DFT results

We ran r2SCAN on potassium orthovanadate (K3VO4) (space group I-42m, no. 121) (+2% biaxial strain in the (001) plane, other dimensions held) and found that its energy relative to the unstrained cell is 3.828 meV/atom and its mean in-plane stress, positive in tension is 1.449 GPa.
When Cs2SrF4 (space group I4/mmm, no. 139) (-0.5% biaxial strain in the (001) plane) is calculated with r2SCAN, the energy relative to the unstrained cell is 0.282 meV/atom and the mean in-plane stress, positive in tension is -0.382 GPa.
We ran PBEsol on InAl4SbAs4 (space group Imm2, no. 44) and found that its formation energy is -0.30 eV per atom.
When Rh2CdZn3 (space group Cmmm) is calculated with HSE06 (remark: without LO-TO splitting), the highest zone-center phonon is 216 cm⁻¹.